Computed values

cubic RuSi (ruthenium monosilicide) (Pm-3m), one extra Pd atom, having replaced one Si by kick-out, that Si pushed off its site by r2SCAN -> μ(Pd) 0 μB, relaxation volume 28.4 Å^3, minimum Pd-Si distance 2.57 Å, minimum Pd-Ru distance 2.65 Å
monoclinic zirconium oxide, pair made of a nitrogen-for-oxygen substitution and a gallium-for-zirconium substitution, charge +1, spin 1/2, on the O site with 3 Zr at a mean 2.09 Å, about C1 symmetry, nucleus: Zr with 6 O at 2.03 to 2.30 Å and 1 N at 2.23 Å, 2.23 Å from the atom with the most spin by PBEsol on HSE06 geometries (remark: this charge is never the stable one; the isotropic part is numerically unsure by about 3 MHz; the isotropic part lacks core polarization) -> a_iso(⁹¹Zr) 6.49 MHz
α-cristobalite SiO2(101) with 4.9 single silanols per nm², band of the bend of OH bonded to Si (mixed with the Si-O stretch of OH bonded to Si; one mode per cell) at the reacting site before the step O-HfCl3* + MeOH → O-HfCl2(OMe)* + HCl (earlier: HfCl4 binds at O-H and loses Cl as HCl), 1.6 nm² cell by rev-vdW-DF2 (remark: such values missed their lab check in r2SCAN+rVV10) -> harm. freq. 895 cm⁻¹
the product complex of the gas-phase ligand exchange Ni(CH2CHCH2)2 + GeH4 → NiH(CH2CHCH2) + GeH3CH2CHCH2, singlet by ωB97X-D3(BJ) -> Ni–C distance (bond broken in the reaction) 2.00 Å, Ni–C Mayer BO (bond cleaved in the reaction) 1.13, Ge–H distance (bond broken in the reaction) 2.79 Å, Ge–H Mayer BO (bond cleaved in the reaction) 0.03, nickel–hydrogen distance for the bond that the reaction forms 1.46 Å, Mayer bond order of the Ni–H bond formed in the reaction 0.70
monoclinic HfO2 (-111) surface after fluorination (18.3 × 10¹⁴ F atoms/cm²), C atom (bonded to 2 H and C, and to Hf of the surface) of intact adsorbed AlEt3, adsorbate coverage of 0.76 per nm² by r2SCAN+rVV10 (remark: the surface is metastable, as it has a lower form; partly dissociated, with a bond stretched by over 18%; a bond of the surface opens) -> bonded C–H distance 1.10 Å, internuclear distance of the carbon-carbon bond 1.52 Å, length of the C-Hf bond to the substrate 2.32 Å, height h above the top non-H atom of the adsorbate-free slab 0.1 Å
AlN(10-10) with one NH2 adsorbed at each top-layer Al site and one H at each top-layer N site, surface N atom (bonded to 2 H and Al, and to Mo of the adsorbate; 0.1 Å above the adsorbate-free surface's top heavy atom) beside intact adsorbed MoO2Cl2, adsorbate coverage of 1.08 per nm² by HSE06 ΔSCF on r2SCAN+rVV10 geometries (remark: its lab check passed, but had no case like this) -> N 1s binding energy (referenced to the vacuum level of the adsorbate-free surface, calibrated to one measured line) 402.26 eV, N 1s relative binding energy (substrate line set to zero) 1.32 eV
rutile magnesium difluoride (P42/mnm), gold-for-magnesium substitution, each chemical potential set to the energy per atom of the pure element by HSE06 (remark: not checked against measurements) -> defect formation energy at the valence band maximum (q = -3) 31.74 eV
cubic AlAs (aluminium arsenide) (F-43m), under [210] uniaxial tensile stress by r2SCAN -> interatomic distance of the most elongated Al-As neighbor pair at 27.5% strain in tension 2.744 Å, interatomic distance of the most elongated Al-As neighbor pair at 30% strain in tension 2.772 Å
clean rutile TiO2 (110) surface, ordered monolayer of the thiol C11H22S (R-SH → RS* + H*, R = undec-10-enyl, H* on a surface anion) by rev-vdW-DF2 (remark: not checked against measurements; sensitive to the slab's thickness; a small difference, which magnifies errors; at one density or more, protons moved, so the layer isn't quite the equation's product) -> ΔE per added molecule (2.61 → 3.49 molecules/nm², ΔE < 0 favorable) -1.4 eV
the aqueous cleavage of the In-P bond of InCl2(H2O)-PH2 (a cluster model of InP) by OH⁻, 3 further explicit waters, etchant at 1 mol/L, hydrolysis by LC-ωPBE-D3(BJ)/SMD//B3LYP-D4 (remark: this method missed its lab check; includes the metal's uptake of water; the metal may hold too few waters) -> ΔG of the product complex vs. separated reactants (25 °C) -16.0 kJ/mol
otherwise H-terminated Si(001)-(2×1) with rebonded SB steps, reaction CH3* + H* → CH4(g) (recombinative desorption) at two neighbouring rebonded atoms at a step's foot (Si-CH3 and Ge-H), 4.73 nm² surface cell by r2SCAN+rVV10 (remark: this method missed its lab check on barriers; a state with two lone dangling bonds may have a lower, spin-polarized form) -> activation barrier 2.72 eV, backward barrier from the adsorbed products 1.08 eV
gaseous Mo(CO)4(NH3), name: amminetetracarbonylmolybdenum by binary-encounter-Bethe (BEB) theory on G0W0 levels//ωB97X-D3(BJ) (remark: not checked against measurements) -> maximum total EI cross section 22.7 Å², peak position of the electron-impact ionization cross section 82 eV
amorphous indium-gallium oxide (1:5 In:Ga), Ga atom (neighbours O at 1.81, 1.83, 1.86 and 1.87 Å; nearest metal Ga at 3.02 Å; 2.45 Å from the defect) at interstitial H (charge +1; as a hydroxyl; nearest metals Ga at 2.4 Å, Ga at 2.5 Å, Ga at 2.6 Å, Ga at 3.0 Å and Ga at 3.4 Å) by LAK on r2SCAN geometries (remark: such values missed their lab check; a learned potential made the glass) -> ⁷¹Ga quadrupolar coupling constant C_Q 14.9 MHz, electric field gradient asymmetry parameter 0.83
zircon (ZrSiO4), ruthenium interstitial by HSE06 (remark: a lower state may be missing; a charge may not be stable; the carriers may be the host's own; this method missed its lab check) -> most positive thermodynamically stable charge state 5 e
rutile GeO2 (P42/mnm), interstitial Co by DD-RSH-CAM (remark: a further charge may be stable; a lower state may be missing; this method missed its lab check) -> most positive thermodynamically stable charge state 3 e, minimum stable charge state 0.00 e
OH-terminated α-Al2O3(0001) with 15.3 bridging OH nm⁻², band of the O-H stretch of hydrogen-bonded OH bonded to two Al (the highest in wavenumber of 4 such; one mode per cell) at the reacting site after the step O-H* + (O)2HfCl2* → (O)3HfCl* + HCl (earlier: HfCl4 binds at O-H and loses Cl as HCl, then the grafted group loses Cl as HCl to another O-H), cell area 1.4 nm² by PBEsol (remark: not checked against measurements; the product may have lower forms) -> integrated IR absorption intensity per cell, polarised along the surface normal 1.2 km/mol
aqueous conversion of [Cu(C3H4N2)2(OH)(H2O)2]⁺ (square pyramidal, doublet, ligand bound by 2 ring N, protonated at ring N ×2) to [Cu(C3H4N2)2(OH)(H2O)]⁺ (square planar, doublet, ligand bound by 2 ring N, protonated at ring N ×2), balanced by liquid water; ligand, in any protonation state: imidazole by LC-ωPBE-D3(BJ)/SMD//B3LYP-D4 with no outer waters (remark: not checked against measurements) -> ΔG°(25 °C) -2.7 kJ/mol
tetragonal perovskite barium titanium oxide, molybdenum-for-barium substitution by r2SCAN (remark: the perfect host is probably unstable at 0 K) -> nearest-neighbour Mo–O distance, charge state +1 1.97 Å, off-center displacement of Mo (charge state +1) 0.90 Å
Ni atom inserted into amorphous As2Se3, charge state q = -1, electron chemical potential at midgap, average over the cells' most stable sites by r2SCAN (remark: not checked against measurements; a learned potential made the glass; the guest binds to a flaw of the glass in some cells) -> E_sol vs. bulk Ni -0.10 eV, incorporation energy relative to an isolated Ni atom -4.70 eV
amorphous multicomponent oxide with In, Ga and Zn cations in a mole ratio of 2:1:2, O atom (bonded to 1 In and 2 Zn; 2.69 Å from the defect) at interstitial H (charge -1; as H on metal; nearest metals In at 1.8 Å, In at 2.0 Å, Zn at 2.4 Å, Zn at 2.7 Å and In at 3.2 Å) by HSE06 on r2SCAN geometries (remark: such values missed their lab check; a learned potential made the glass; usually not the lowest form at this charge) -> ¹⁷O C_Q -3.50 MHz
Cu(P(CH3)3)(acac) adsorbed on Al/Cu-terminated θ-CuAl2(101), acac: acetylacetonate by optB88-vdW//rev-vdW-DF2 (remark: the same calculation in rev-vdW-DF2 missed its lab check; some starts fell apart, so it may be short-lived) -> adsorption energy (negative values indicate binding) -2.86 eV, formation energy E_f with respect to solid copper and gaseous CH4, H2O, PH3 and H2 3.97 eV
BiSbTe3 (P2/m), Ca on Sb's site, an ordered alloy by DD-RSH-CAM (remark: this method missed its lab check) -> most positive thermodynamically stable charge state 0.00 e, minimum stable charge state -1 e
H at an interstitial site in amorphous In-Al oxide (In:Al = 2:1 at. ratio), mean of the values at the individual sites by HISS (remark: a learned potential made the glass; leaves out levels buried in the valence band, so may be too shallow) -> Kohn-Sham eigenvalue of the occupied H state minus E_CBM (q = -1) -2.89 eV
the gas-phase dissociative electron attachment e⁻ + PdMe2(PMe3) → PdMe(PMe3)⁻ + CH3 by r2SCAN-D4//ωB97X-D3(BJ) (remark: not checked against measurements) -> thermodynamic threshold energy at 0 K 0.54 eV